We ran r²SCAN with the gap of HSE06, with independent particles on Sr$_{2}$GdBiO$_{6}$ [P2$_{1}$/c] and found that its extinction coefficient κ of the film at a wavelength of 248 nm is 0.76 and its 248 nm refractive index (RI) of the film is 1.92.